Simulation summary

crystal, space group, case, theory, remark, result
BaAg2GeSi, #107, -, r²SCAN, -, density of states within about 0.2 eV of the Fermi energy 0.359 states/eV per atom
AlSi4Mo5, P4/mmm, -, OFR2, -, density of states within about 0.2 eV of the Fermi energy 1.125 states/eV per atom
SrPd5Ga2, #71, +1.2% (100) biaxial strain, GGA-PBEsol, -, "density of states within about 0.2 eV of the Fermi energy 0.306 states/eV per atom; strain energy Es 2.838 meV/atom; average in-plane normal stress (+ tensile, − compressive) 2.088 GPa"
Zr3ZnP, #63, -, HSEsol, doubtful: it relaxed to a cell whose proportions differ from the given one's by over 8%, density of states within about 0.2 eV of the Fermi energy 0.552 states/eV per atom